First-principles data

| crystal | system | functional | remark | shortest O–Mo bond length [Å] | longest O-Mo bond distance [Å] | O–Hf bond length to the adsorbate [Å] |
|---|---|---|---|---|---|---|
| Mo(110) surface with a 1/2 ML (2×1) oxygen overlayer in threefold sites | surface O atom (bonded to 3 Mo, and to Hf of the adsorbate; 0.1 Å above the adsorbate-free surface's top heavy atom; one of 2 alike) beside intact adsorbed HfCl4, at a coverage of 0.89/nm² | r2SCAN+rVV10 | at best metastable, as a reacted form is lower | 2.11 | 2.14 | 2.19 |